{"formula": "the reaction CH2C(O)CC(CH)O* → CH2C(O)CC(C)O* + H* on Mo(110)", "xc": "r2SCAN+rVV10//rev-vdW-DF2", "remark": "the same calculation in rev-vdW-DF2 missed its lab check", "forward activation barrier from the adsorbed reactant [eV]": 0.86}
{"formula": "the reaction Ti(NH3)F3* → Ti(NH2)F3* + H* on N/Ti-terminated TiN(100)", "xc": "optB88-vdW//rev-vdW-DF2", "remark": "the same calculation in rev-vdW-DF2 missed its lab check", "forward activation barrier from the adsorbed reactant [eV]": 0.55}